{"formula": "Au3Ag", "sg": "Cmmm", "case": "neutral Ag vacancy, 32-atom cell, Au-rich", "xc": "MACE-MPA-0 (machine-learned potential)", "formation energy [eV]": 0.4}
{"formula": "CuSnBi", "sg": "F-43m", "case": "neutral Cu-site vacancy (VCu), pure-element reservoirs, 24-atom supercell", "xc": "PBEsol+SOC", "remark": "doubtful: it includes the strain energy of another functional's geometry", "formation energy [eV]": -0.1}
{"formula": "Na2SO3", "sg": "P-3", "case": "neutral Na vacancy (site 3 of 3), 36-atom cell, from the pure elements", "xc": "LDA", "remark": "doubtful: it includes the strain energy of another functional's geometry", "formation energy [eV]": 4.0}
{"formula": "SrGe2O5", "sg": "P-1", "case": "neutral Ge-site vacancy (VGe) (site 3 of 3), pure-element reservoirs, 48-atom supercell", "xc": "PBEsol", "formation energy [eV]": 8.9}
{"formula": "Cr5MnSi2", "sg": "P-4m2", "case": "neutral Mn-site vacancy (VMn), pure-element reservoirs, 32-atom supercell", "xc": "LDA", "remark": "doubtful: it includes the strain energy of another functional's geometry", "formation energy [eV]": 2.6}
{"formula": "Sc3Pd12Sb", "sg": "P4/mmm", "case": "neutral Pd-site vacancy (VPd) (site 1 of 5), pure-element reservoirs, 32-atom supercell", "xc": "r²SCAN+SOC", "remark": "doubtful: it includes the strain energy of another functional's geometry", "formation energy [eV]": 1.9}
{"formula": "Zr2MoRh", "sg": "P4/mmm", "case": "neutral Mo vacancy, 32-atom cell, from the pure elements", "xc": "PBEsol", "formation energy [eV]": 1.8}
{"formula": "ScCoP", "sg": "Pnma", "case": "neutral Sc-site vacancy (VSc), pure-element reservoirs, 24-atom supercell", "xc": "r2SCAN", "formation energy [eV]": 3.4}
{"formula": "Sc4PdAg3", "sg": "P4/mmm", "case": "neutral Sc vacancy (8-fold site), 32-atom cell, from the pure elements", "xc": "r²SCAN+D3(BJ)", "formation energy [eV]": 2.2}
{"formula": "HfZr2NbTe8", "sg": "P-1", "case": "neutral Te antisite on the Zr site (TeZr), pure-element reservoirs, 24-atom supercell", "xc": "PET-OMAD-S (machine-learned potential)", "remark": "doubtful: it includes the strain energy of another functional's geometry", "formation energy [eV]": 3.7}
{"formula": "Fe14CoGe", "sg": "Cmmm", "case": "neutral Fe vacancy (site 1 of 6), 32-atom cell, from the pure elements", "xc": "MACE-MPA-0 (machine-learned potential)", "formation energy [eV]": 2.3}
{"formula": "Mg3Y3Au2Cu", "sg": "P31m", "case": "neutral Au-site vacancy (VAu), pure-element reservoirs, 27-atom supercell", "xc": "SOGGA11", "remark": "doubtful: it includes the strain energy of another functional's geometry", "formation energy [eV]": 2.4}